vdW-DF3-opt2 predicts that TaNbCuAl₃ (space group R3m) has a calculated band gap of 0.00 eV. PBEsol gives CuAuSn (space group P4/nmm) a cell volume per atom of 19.0 Å3/atom. PBEsol predicts that TiCuZnAl (space group Pmmm) (remark: without LO-TO splitting) has a highest Γ-point phonon frequency of 369 cm⁻¹. LDA gives ordered Sn₀.₅Si₀.₅O₂ (space group Pnc2) a conduction-band effective mass of 0.28 mₑ. PBEsol gives Zn₂Y (space group Fd-3m) a cell volume per atom of 18.3 Å3/atom. LAK predicts that Ta2Cu2Si2AsP (space group P4mm) has a cell volume per atom of 14.9 Å3/atom. PBEsol predicts that CdZn3O4 (space group R3m) has a C44 of 21.92 GPa, a ν (Hill average) of 0.392, a polycrystalline P-wave velocity of 5.296 km s⁻¹, a polycrystalline shear wave velocity of 2.230 km s⁻¹ and a Debye temperature from elastic constants of 321.6 K. r2SCAN predicts that ordered PbSbO₂Br₀.₅Cl₀.₅ (space group Amm2) (uniaxial strain ∥ [001]: +1.6%, transverse dimensions constant) has a total energy per atom referenced to zero strain of 0.791 meV atom⁻¹ and a uniaxial stress (tension positive) of 0.796 GPa. PBEsol predicts that ordered Sc₃Pd₂Al₀.₅In₀.₅ (space group I4/mmm) (remark: without LO-TO splitting) has a highest Γ-point phonon frequency of 273 cm⁻¹. rev-vdW-DF2 predicts that PdPtSn₂S₈ (space group P-1) (biaxially strained by +3.6% in the (100) plane) has a cell volume per atom of 21.8 Å3/atom. HSE06+D3(BJ) predicts that ScSb₃Se₄S₂ (space group Pm) has a cell volume per atom of 24.3 Å3/atom. r2SCAN gives Cu₃NbSeTe₃ (space group R3m) (remark: without LO-TO splitting) a highest Γ-point phonon frequency of 300 cm⁻¹. PBEsol gives ordered Mg₀.₂₅Zn₀.₇₅S₀.₇₅Te₀.₂₅ (space group P3m1) a lowest optical phonon frequency at Γ (imaginary shown as negative) of 31.63 cm⁻¹, a κ_l,avg (300 K) of 5.644 W/m-K, a lattice contribution to the thermal conductivity normal to the c axis at room temperature of 6.773 W/m-K, a lattice contribution to the c-axis thermal conductivity at room temperature of 3.387 W/m-K and a κ_l,avg (300 K, no isotope scattering) of 5.830 W/m-K. r²SCAN+D3(BJ) gives PtSSe (space group P3m1) (at a pressure of 2 GPa) a cell volume per atom of 18.6 Å3/atom. HSE06 gives GaZrCN (space group R3m) a calculated band gap of 1.67 eV. r²SCAN+D3(BJ)-ATM gives ordered K₃AuSe₁.₅S₀.₅ (space group R3) (remark: doubtful: it includes the strain energy of another functional's geometry) an energy of mixing ΔE_mix (reference states: K₃AuSe₂ and K₃AuS₂, both in space group R-3c) of 1.261 meV atom⁻¹. HSE06 predicts that Rb4AuBr3 (space group Cmmm) (on the lattice of Cs4AuBr3) has a calculated band gap of 3.69 eV. r²SCAN+rVV10 gives ordered W₀.₂₅Mo₀.₇₅S₁.₅Te₀.₅ (space group P3m1) (biaxially strained by -1.2% in the (0001) plane) (remark: without LO-TO splitting) a highest Γ-point phonon frequency of 465 cm⁻¹. PBEsol predicts that Nb4B2SnSe (space group P-6m2) has a lowest optical phonon frequency at Γ (imaginary shown as negative) of 91.23 cm⁻¹. r²SCAN+SOC gives CdSn (space group Pm-3m) an average DOS within approximately ±0.2 eV of the Fermi level of 0.471 states/eV per atom. PBEsol predicts that YP5 (space group P21/m) has a cell volume per atom of 19.5 Å3/atom. EV93 gives Tl₂CdF₄ (space group I4/mmm) a conduction-band effective mass of 0.59 mₑ. PBEsol gives SnPb₃STeSe₂ (space group Pmm2) (uniaxial strain ∥ [100]: -1%) (remark: without LO-TO splitting) a highest Γ-point phonon frequency of 181 cm⁻¹. LDA gives Zn₆SSeTe₄ (space group P3m1) a calculated direct gap E_g,dir of 0.375 eV.